DFT results

With r2SCAN, we obtain for Ag2Au6Al [Immm] (remark: doubtful: the cell and its end members may not have kept one structure) an energy of mixing from Ag8Al and Au8Al in the I4/mmm structure of -46.03 meV/atom.
With r2SCAN, we obtain for HfTi4C2N3 [C2/m] a lattice constant a of 9.709 Å, a lattice constant b of 4.333 Å, a lattice constant c of 6.857 Å, a density of 7.073 g/cm³, a mean distance to the nearest neighbour of 2.134 Å and a β of the conventional cell of 134.8 °.
Calculations on a neutral S vacancy (site 1 of 4) in Pb4SnS4Se [Cm] (30-atom cell, from the pure elements) with LDA (remark: doubtful: it includes the strain energy of another functional's geometry) yield a formation energy of 2.51 eV.
With r2SCAN, we obtain for the (001) surface of NaFeGe2O6 [C2/c] (7.9 Å film) (remark: not the ground state) a mean distance to the nearest neighbour of 1.797 Å, a distance between the film's outermost nuclei of 7.836 Å and a shortest distance between two atoms of 1.668 Å.
Calculations on the (100) facet of TaNbSe8 [P422] (5.9 Å thick layer) with PBEsol yield a density of states within about 0.2 eV of the Fermi level of 0.494 states/eV per atom.
Calculations on GeSbSe3 [R-3] with r2SCAN (remark: doubtful: it includes the strain energy of another functional's geometry) yield a formation energy of -0.28 eV/atom.
With optPBE-vdW, we obtain for Ir4NbSn7 [Fd-3m] (large pair separation) (remark: doubtful) a density of states within about 0.4 eV of the Fermi level of 0.452 states/eV per atom.
Calculations on a neutral S interstitial in InGa3S4 [R3m] (32-atom cell, from the pure elements) with PET-MAD-S 1.6+D3(BJ) (machine-learned potential) yield a formation energy of 1.84 eV.
With HSE06, we obtain for Al4NP2As [Pmm2] a calculated band gap of 1.54 eV.
Calculations on substitutional Co on the Ni site in Sc2Ni [Fd-3m] (substituted fraction x = 1/8) with TM (remark: doubtful: it includes the strain energy of another functional's geometry) yield a substitution energy of 0.35 eV.
Calculations on Mg2CdZn2S5 [I-4m2] with PBEsol yield a volume of 21.6 Å³/atom.
Calculations on ScInCS [P2/m] with PET-OMat-S (machine-learned potential) yield a volume of 16.3 Å³/atom.
Calculations on substitutional Sb on the Ga site in 3R-AgGaO2 (substituted fraction x = 1/7) with r2SCAN (remark: doubtful: two programs disagree under PBEsol) yield a substitution energy of 3.27 eV.
With r²SCAN+rVV10, we obtain for an atomically thin sheet of SnGeO3 [P21/c] (1 monolayer) a formation energy of -1.58 eV/atom.
Calculations on the (010) facet of Pt4Pd3 [Immm] (3.9 Å thick layer) with r2SCAN yield a density of states within about 0.2 eV of the Fermi level of 1.717 states/eV per atom.
Calculations on the (11-20) facet of BaPtZn [P-6m2] (13.2 Å thick layer) with HISS (remark: doubtful: it includes the strain energy of another functional's geometry) yield a surface energy of 0.67 J/m2.